DFT results

Within r²SCAN, O at the Σ5 (310)[001] symmetric tilt grain boundary in bcc W (one solute atom per 0.79 nm²) (remark: not checked against measurements) is found to have an E_seg^FS (interstitial site in bulk W → most stable site on either fracture surface, negative = bound) of -5.55 eV.